The reaction O-[C3H9Si]* + MoO2Cl2 → O-MoOCl2(O[C3H9Si])* at a full inhibitor layer of hexamethyldisilazane (bound by SiMe3(NHSiMe3) + H* → SiC3H9* + SiC3H11N; 2.8 per nm²) on amorphous SiO2 film surface with an areal OH density of 4.1/nm² (1.45 nm² cell) was studied in r²SCAN+rVV10 (remark: not checked against measurements; one patch of a glass that a learned potential made; the slab has a lower form), where its transition-state energy (relative to the separated reactants) equals 1.01 eV, its activation barrier (from the adsorbed state) equals 1.43 eV and its reaction energy (from the separated reactants to the adsorbed products) equals -0.40 eV.

Within rev-vdW-DF2//r²SCAN+rVV10, the reaction Ru(cymene)(chd) → C16H21Ru* + H* (by C-H scission; Ru(cymene)(chd) = (1,3-cyclohexadiene)(p-cymene)ruthenium) at a full inhibitor layer of butanethiol (bound by BuSH → C4H9S* + ½ H2; 5.7 per nm²), less one molecule per cell, on bare Ru(0001) (1.57 nm² cell) (remark: not checked against measurements; an unconfirmed saddle) is found to have a transition-state energy (relative to the separated reactants) of 0.81 eV, an activation barrier (from the adsorbed state) of 1.53 eV and a shift of the transition-state energy by the inhibitor (inhibited less uninhibited surface, each at its best site) of 2.64 eV.

Within optB88-vdW//r²SCAN+rVV10, the reaction O-H* + Hf(NEtMe)4 → O-Hf(NEtMe)3* + HNEtMe (Hf(NEtMe)4 = tetrakis(ethylmethylamido)hafnium) at a full inhibitor layer of aniline (bound by aniline + OH* → C6H6N* + H2O; 4.2 per nm²), less one molecule per cell, on amorphous HfO2 film surface with an areal OH density of 6.7/nm² (1.19 nm² cell) (remark: not checked against measurements; a surface atom is drawn up, over an unknown barrier; an unconfirmed saddle; one patch of a glass that a learned potential made) is found to have a transition-state energy (relative to the separated reactants) of -0.33 eV and a shift of the transition-state energy by the inhibitor (inhibited less uninhibited surface, each at its best site) of 1.85 eV.

Within ωB97M-V//r²SCAN+rVV10, the reaction [C5H7O2]* + Mo(cht)(CO)3 → [C5H7O2]Mo(cht)(CO)2* + CO (Mo(cht)(CO)3 = tricarbonyl(cycloheptatriene)molybdenum) at a full inhibitor layer of acetylacetone (enol) (bound by Hacac + NH2* → C5H7O2* + NH3; 3.4 per nm²), less one molecule per cell, on a-Si3N4 slab terminated by NH2 (4.3 nm⁻²) and NH (4.3 nm⁻²) (1.16 nm² cell) (remark: not checked against measurements; an unconfirmed saddle; its edge-sharing tetrahedra may be unusually reactive; one patch of a glass that a learned potential made; the slab has a lower form) is found to have a transition-state energy (relative to the separated reactants) of 0.86 eV and an activation barrier (from the adsorbed state) of 1.72 eV.

Within optB88-vdW//r²SCAN+rVV10, the reaction MoO2Cl2 → MoO2Cl* + Cl* at a full inhibitor layer of aniline (bound by aniline + OH* → C6H6N* + H2O; 4.3 per nm²) on amorphous InGaZnO4 film surface with an areal OH density of 6.9/nm² (1.16 nm² cell) (remark: not checked against measurements; an unconfirmed saddle; one patch of a glass that a learned potential made; the slab has a lower form) is found to have a transition-state energy (relative to the separated reactants) of -0.05 eV and an activation barrier (from the adsorbed state) of 0.68 eV.

The reaction Ru(EtCp)2 → C14H17Ru* + H* (by C-H scission, on the surface's metal atoms; Ru(EtCp)2 = bis(ethylcyclopentadienyl)ruthenium) at a full inhibitor layer of CF3COOH (bound by CF3COOH → C2O2F3* + ½ H2; 5.6 per nm²) on bare TiN(100) (1.78 nm² cell) was studied in rev-vdW-DF2//r²SCAN+rVV10 (remark: not checked against measurements; from a constrained structure, not a true saddle), where its transition-state energy (relative to the separated reactants) equals 3.80 eV, its activation barrier (from the adsorbed state) equals 4.50 eV and its shift of the transition-state energy by the inhibitor (inhibited less uninhibited surface, each at its best site) equals 3.32 eV.

The reaction O-[C4H12NSi]* + HfCl4 → O-HfCl3* + [C4H12NSi]Cl at a full inhibitor layer of bis(dimethylamino)dimethylsilane (bound by SiMe2(NMe2)2 + H* → SiC4H12N* + C2H7N; 1.8 per nm²), less one molecule per cell, on amorphous Al2O3 with 7.2 OH per nm² (1.11 nm² cell) was studied in HSE06-D3(BJ)//r²SCAN+rVV10 (remark: not checked against measurements; an unconfirmed saddle; one patch of a glass that a learned potential made; the slab has a lower form), where its transition-state energy (relative to the separated reactants) equals -0.10 eV and its activation barrier (from the adsorbed state) equals 2.75 eV.

Within r²SCAN+rVV10, the reaction Ru(tmm)(CO)3 → C7H5O3Ru* + H* (by C-H scission; Ru(tmm)(CO)3 = tricarbonyl(trimethylenemethane)ruthenium) at a full inhibitor layer of acetic acid (bound by AcOH → C2H3O2* + ½ H2; 7.4 per nm²), less one molecule per cell, on bare W(110) slab (1.48 nm² cell) (remark: not checked against measurements; a lower path may exist) is found to have a transition-state energy (relative to the separated reactants) of 2.72 eV, an activation barrier (from the adsorbed state) of 3.06 eV and a shift of the transition-state energy by the inhibitor (inhibited less uninhibited surface, each at its best site) of 8.50 eV.

The reaction RuO4 → RuO3* + O* at a full inhibitor layer of diethyl sulfide (bound by Et2S → C4H9S* + ½ H2; 2.7 per nm²), less one molecule per cell, on bare Cu(111) slab (1.48 nm² cell) was studied in optB88-vdW//r²SCAN+rVV10 (remark: not checked against measurements), where its transition-state energy (relative to the separated reactants) equals -2.29 eV, its activation barrier (from the adsorbed state) equals 0.83 eV, its shift of the transition-state energy by the inhibitor (inhibited less uninhibited surface, each at its best site) equals -0.39 eV and its reaction energy (from the separated reactants to the adsorbed products) equals -2.57 eV.

The reaction MoO2Cl2 → MoO2Cl* + Cl* at a full inhibitor layer of chlorotrimethylsilane (bound by SiMe3Cl → SiC3H9* + Cl*; 2.0 per nm²) on bare Mo(110) slab (1.54 nm² cell) was studied in rev-vdW-DF2//r²SCAN+rVV10 (remark: not checked against measurements; an unconfirmed saddle; the inhibitors move aside, over an unknown barrier), where its transition-state energy (relative to the separated reactants) equals -3.52 eV and its activation barrier (from the adsorbed state) equals 0.15 eV.

Within optB88-vdW//r²SCAN+rVV10, the reaction Si-H* + Hf(NMe2)4 → Si-Hf(NMe2)3* + HNMe2 (Hf(NMe2)4 = tetrakis(dimethylamido)hafnium) at a full inhibitor layer of butylphosphonic acid (bound by BuPO3H2 + H* → PC4H10O3* + H2; 5.1 per nm²) on Si(100)-(2×1):H with one H per dimer atom (1.18 nm² cell) (remark: not checked against measurements; a surface atom is drawn up, over an unknown barrier; from a constrained structure, not a true saddle; its electronic state is in doubt; other bonds change too) is found to have a transition-state energy (relative to the separated reactants) of 5.30 eV and an activation barrier (from the adsorbed state) of 6.28 eV.